PdAs2O6 (space group P-31m) ((10-10) in-plane biaxial strain of +1%) was studied in r2SCAN, where its D(E) averaged from about 0.2 eV below to about 0.2 eV above EF equals 0.446 states/eV per atom, its E(ε) − E(0) equals 1.372 meV atom⁻¹ and its direction-averaged in-plane stress σip (positive for tension) equals 2.408 GPa.

When La (dhcp, P63/mmc) is measured, the shear modulus is 14.9 GPa. When La (hexagonal, P63/mmc) is measured, the Young's modulus is 37 GPa. Within r2SCAN, hcp La is found to have a D(E) averaged from about 0.2 eV below to about 0.2 eV above EF of 1.911 states/eV per atom, a mean Fermi velocity ⟨vF⟩ of 3.550 10⁵ m/s, an arithmetic mean of the Voigt and Reuss shear moduli of 10.53 GPa, a Hill Young's modulus EH of 27.64 GPa, an elastic constant C11 of 40.62 GPa and an elastic constant C12 of 14.47 GPa.